First-principles data

## Zn₂Ba in Imma, #74, compare: mixture
LDA results
DFT-LDA atomic volume: 23.13 Å³ per atom
LDA formation energy: -0.195 eV/atom